DFT results

PdPtFe₂ (Pmmm, #47), (110) slab, 4.3 Å thick film by PBEsol -> density of states within about 0.2 eV of the Fermi energy 0.938 states/eV per atom, largest on-site spin moment 3.015 μ_B
AlGaIrRu (P4mm, #99), (110) slab, 4.2 Å thick film by PBEsol -> density of states within about 0.2 eV of the Fermi energy 1.098 states/eV per atom